{"formula": "Zr3Ru2Pd", "sg": "P-3m1", "xc": "DFT-PBE", "net spin moment [μ_B/atom]": 0.00}
{"formula": "PbBrCl3", "sg": "P21/m", "xc": "r²SCAN+rVV10", "remark": "without LO-TO splitting", "highest Γ-point phonon frequency [cm-1]": 316}
{"formula": "orthorhombic Zn(NH3)CN2", "sg": "P212121, orthorhombic", "xc": "r²SCAN+rVV10", "phonon frequency with the largest IR intensity [cm-1]": 2107, "band strength A of the most intense infrared absorption [km/mol per formula unit]": 1700, "volume-normalized sum of all IR mode intensities [km/mol per Å³]": 67.65, "strength of the most intense infrared absorption line normalised to the summed strength of all lines [%]": 30, "highest Γ-point phonon frequency without LO–TO splitting [cm-1]": 3483}
{"formula": "AcPd2Pb", "sg": "Fm-3m", "xc": "DFT-r2SCAN", "net spin moment [μ_B/atom]": 0.00}
{"formula": "CaGeO3 wollastonite", "sg": "P-1", "xc": "DFT-r2SCAN", "vertical energy spacing from the valence band edge to the next band below [eV]": 0.10, "minimum energy separation to the next conduction band for states near the CBM [eV]": 1.48, "minimum energy spacing between the highest and second-highest valence bands near the band edge [eV]": 0.03, "magnitude of the exchange splitting of the conduction band edge [eV]": 0.00, "energy separation between the VBM and the opposite-spin valence band edge [eV]": 0.00}
{"formula": "NbFe2Ir5", "sg": "I4/mmm", "xc": "DFT-r2SCAN", "heat of formation [eV per atom]": -0.38}
{"formula": "monoclinic BeThB2O6", "sg": "P21, monoclinic", "xc": "DFT-r2SCAN", "heat of formation [eV per atom]": -3.12}
{"formula": "orthorhombic Cs2Se3", "sg": "Imm2, orthorhombic", "xc": "DFT-HSE06", "computed E_gap [eV]": 1.84}
{"formula": "KLi6I7", "sg": "Cmc21", "xc": "r²SCAN+rVV10", "minimum principal converse piezoelectric coefficient d with the field along the polar axis [pC/N]": -11.5, "maximum thickness-shear electromechanical coupling coefficient k² [%]": 11.4, "largest thin-film transverse piezoelectric coefficient e31,f [C m⁻²]": 0.28, "maximum energy harvesting figure of merit e31,f²/ε [GPa]": 1.6}
{"formula": "orthorhombic BaNi2P4", "xc": "r²SCAN, from the optical spectrum", "plasma frequency of the Drude term [eV]": 3.52}
{"formula": "rock-salt barium oxide", "xc": "the Bethe-Salpeter equation (on r²SCAN's bands)", "BSE binding energy of the lowest singlet exciton [eV]": 0.347, "energy of the first bright exciton relative to the lowest singlet exciton [meV]": 227, "exciton singlet–triplet splitting [meV]": 18.2, "lab value": "exciton binding energy 0.056 eV"}
{"formula": "orthorhombic La3P2", "sg": "Immm, orthorhombic", "xc": "r²SCAN+rVV10", "remark": "the magnetic order is undecided", "largest site-resolved magnetic moment [μ_B]": 0.02, "volume magnetization μ_0M [T]": 0.02, "Fermi-level spin polarization magnitude [%]": 21}
{"formula": "defect chalcopyrite HgGa2Se4", "sg": "I-4", "xc": "r²SCAN+rVV10", "lowest Γ-point optical vibrational wavenumber [cm-1]": 49, "highest optical phonon frequency for q → 0 including the nonanalytic term [cm-1]": 274}
{"formula": "PbW2O7", "sg": "Fmm2", "xc": "DFT-r2SCAN", "cell volume per atom [A^3/atom]": 13.0}
{"formula": "cubic Pd3In", "sg": "Pm-3m, cubic", "xc": "DFT-r2SCAN", "solar absorptance α_s (flat surface) [%]": 36, "−ε_1/ε_2 at 532 nm": 0.68, "optical reflectance for 532 nm light [%]": 66, "luminous transmittance in daylight (10 nm film) [%]": 21, "variation of reflectance R with polarisation at 532 nm [points]": 0}
{"formula": "cubic ordered Mg0.5Cd0.5O", "sg": "Fd-3m, cubic", "xc": "r²SCAN, averaged at 300 K", "average hole effective mass [m_e]": 2.183}
{"formula": "monoclinic AgTe2", "sg": "P21/c, monoclinic", "case": "wavelength: 633, thickness: 10", "xc": "r²SCAN+rVV10", "imaginary part of the interband dielectric function averaged over 800–2500 nm": 45.8}
{"formula": "hexagonal CsLuI3", "sg": "P63/mmc, hexagonal", "xc": "r²SCAN+rVV10", "net spin moment [μ_B/atom]": 0.00}
{"formula": "monoclinic NaMoNF4", "sg": "Cc, monoclinic", "xc": "DFT-HSE06", "computed lowest direct bandgap [eV]": 4.03}
{"formula": "tetragonal Li2BaBi2", "sg": "P4/nmm, tetragonal", "xc": "r²SCAN+rVV10", "net spin moment [μ_B/atom]": 0.00}
{"formula": "Mo2Sb3O9(BO3)", "sg": "P1", "xc": "DFT-r2SCAN", "heat of formation [eV per atom]": -1.83}
{"formula": "KSrCeSbO6", "sg": "F-43m", "xc": "r²SCAN+rVV10", "net spin moment [μ_B/atom]": 0.00}
{"formula": "orthorhombic CaTiN2", "sg": "Pmmn, orthorhombic", "xc": "a learned potential, harmonic, on a structure that the potential relaxed and DFT didn't", "lowest Γ-point optical phonon frequency from a machine-learned potential (negative if imaginary) [cm-1]": 128, "highest zone-centre mode wavenumber from an ML force field neglecting LO/TO splitting [cm-1]": 846, "MLIP-predicted frequency of the softest cell-doubling mode (negative for an unstable mode) [cm-1]": 72, "wavenumber of the largest imaginary mode from a machine-learned force field (written as negative, 0 if absent) [cm-1]": 0, "phonon ω_max (MLIP) [cm-1]": 876, "average vibrational frequency calculated with a machine-learned force field [cm-1]": 377}
{"formula": "monoclinic TlMo2TcTe3", "sg": "P21/m, monoclinic", "xc": "r²SCAN+rVV10", "net spin moment [μ_B/atom]": 0.00}